DFT results

DFT-PBEsol predicts that ScAlGeO (R-3m) has a DOS near E$_{F}$ (about ±0.2 eV) of 0.126 states/eV per atom.
revPBE predicts that RhCuAl$_{3}$ (P$\bar{3}$m1) has a DOS near E$_{F}$ (about ±0.2 eV) of 0.266 states/eV per atom.
rSCAN predicts that Mn$_{3}$Ni$_{5}$ (Im$\bar{3}$m) has a DOS near E$_{F}$ (about ±0.2 eV) of 0.727 states/eV per atom, a spin polarization near E$_{F}$ of -60.94 % and a maximum site-projected spin moment of 3.668 Bohr magnetons.
AM05 gives TaZrSe$_{4}$ (P2/m) a DOS near E$_{F}$ (about ±0.2 eV) of 0.372 states/eV per atom.
DFT-PBE gives HfZrTiN$_{3}$ (I4mm) a DOS near E$_{F}$ (about ±0.2 eV) of 0.347 states/eV per atom.
DFT-r2SCAN predicts that PdPt3Ge2Si2 (Pm) has a DOS near E$_{F}$ (about ±0.2 eV) of 0.241 states/eV per atom.
DFT-PBEsol predicts that HfTa2NbC4 (Cm) (-1.5% biaxial strain in the (001) plane) has a DOS near E$_{F}$ (about ±0.2 eV) of 0.299 states/eV per atom, an elastic strain energy of 11.65 meV per atom and an avg. in-plane stress (+ = tension) of -11.22 GPa.
DFT-PBEsol predicts that α-Ta2C (P-3m1) has a DOS near E$_{F}$ (about ±0.2 eV) of 0.234 states/eV per atom and an average Fermi velocity of 4.383 10⁵ m/s.
DFT (LDA) predicts that V$_{2}$O$_{5}$ (I4/mmm) (at the lattice parameters of Ta$_{2}$O$_{5}$) has a DOS near E$_{F}$ (about ±0.2 eV) of 0.405 states/eV per atom.
rSCAN predicts that ordered Hf$_{0.5}$Zr$_{0.5}$C (P4/mmm) has a DOS near E$_{F}$ (about ±0.2 eV) of 0.119 states/eV per atom.
DFT-PBEsol predicts that Sr$_{2}$Pd$_{2}$In (C2/c) has a DOS near E$_{F}$ (about ±0.2 eV) of 0.420 states/eV per atom.
LDA (VWN) gives NiAuSn8 (C222) a DOS near E$_{F}$ (about ±0.2 eV) of 0.397 states/eV per atom.
PBE+D3 gives LaCu$_{2}$ (P6/mmm) (-1.5% (11$\bar{2}$0) biaxial strain) a DOS near E$_{F}$ (about ±0.2 eV) of 0.587 states/eV per atom and an average Fermi velocity of 5.463 10⁵ m/s.
WC gives LaNiSi (I41md) (-4.5% biaxial strain in the (001) plane) a DOS near E$_{F}$ (about ±0.2 eV) of 0.820 states/eV per atom, an elastic strain energy of 39.79 meV per atom and an avg. in-plane stress (+ = tension) of -6.625 GPa.
DFT-r2SCAN predicts that ZnGa$_{2}$As$_{2}$ (Cmmm) (remark: doubtful: the k-mesh, or the interpolation on it, may be too coarse) has a DOS near E$_{F}$ (about ±0.2 eV) of 0.365 states/eV per atom.
DFT-PBEsol predicts that ordered Zr$_{0.25}$Ti$_{0.75}$Si (Pmmm) has a DOS near E$_{F}$ (about ±0.2 eV) of 0.554 states/eV per atom.
WC predicts that Hf2Au (I4/mmm) has a DOS near E$_{F}$ (about ±0.2 eV) of 0.363 states/eV per atom and an average Fermi velocity of 4.903 10⁵ m/s.
DFT-PBE gives AgSn (Pm$\bar{3}$m) a DOS near E$_{F}$ (about ±0.2 eV) of 0.370 states/eV per atom, an average Fermi velocity of 11.64 10⁵ m/s, an elastic stiffness c11 of 58.21 GPa, an elastic stiffness c12 of 64.67 GPa and an elastic stiffness c44 of 8.62 GPa.
rVV10 gives NiAgCu$_{2}$In$_{2}$ (P$\bar{6}$m2) a DOS near E$_{F}$ (about ±0.2 eV) of 0.325 states/eV per atom.
WC predicts that LuGaGe (P$\bar{6}$m2) has a DOS near E$_{F}$ (about ±0.2 eV) of 0.296 states/eV per atom and an average Fermi velocity of 6.374 10⁵ m/s.
DFT-PBE predicts that Li$_{2}$RhAl (F$\bar{4}$3m) (under uniaxial strain of +2.4% in the [110] direction) has a DOS near E$_{F}$ (about ±0.2 eV) of 0.337 states/eV per atom and an average Fermi velocity of 7.653 10⁵ m/s.
DFT-PBEsol predicts that Sc4Te (P-421c) has a DOS near E$_{F}$ (about ±0.2 eV) of 0.991 states/eV per atom.
DFT-PBEsol predicts that rock-salt YAs (Fm$\bar{3}$m) has a DOS near E$_{F}$ (about ±0.2 eV) of 0.115 states/eV per atom, a G$_{VRH}$ of 56.38 GPa, an E$_{Hill}$ of 138.5 GPa, an elastic stiffness c11 of 204.4 GPa, an elastic stiffness c12 of 24.99 GPa and an elastic stiffness c44 of 40.94 GPa.
revPBE predicts that ordered Ta$_{0.25}$Nb$_{0.75}$ (Pm$\bar{3}$n) (remark: doubtful) has a DOS near E$_{F}$ (about ±0.2 eV) of 1.296 states/eV per atom.